Simulation summary

When the reaction of NiCl2 with Si2Cl6 to form Ni(SiCl3)Cl and SiCl4 in the gas phase is calculated with ωB97X-D3(BJ) (remark: spin-contaminated), the entropy change from separated reactants to the transition state on the singlet potential energy surface at 298 K and 1 bar is -186.0 J/(mol K) and the ΔZPE‡ (singlet, relative to separated reactants) is 2.7 kJ/mol.
We ran r2SCAN on HSE06 geometries on a Mn substitutional on Al in wurtzite aluminium nitride (charge +2, spin 1, about C3v symmetry, nucleus: Mn with 4 N at 1.80 to 1.81 Å, part of the defect and with the most spin) (remark: not checked against measurements) and found that its manganese-55 quadrupolar coupling constant is 3.32 MHz.